With ωB97M-V/SMD//B3LYP-D4 with no outer waters and a literature proton hydration energy, we obtain for the dissociation of [Mn(NH$_3$)(H$_2$O)$_6$]²⁺ into [Mn(NH$_3$)(OH)(H$_2$O)$_4$]⁺, H$_2$O and H⁺ in water (remark: this method missed its lab check; the method's mean absolute error on like measurements is 4.1 log units) an acidity constant pK_a at 25 °C of 5.2 and a standard reaction free energy ΔG° at 25 °C of 29.7 kJ mol⁻¹.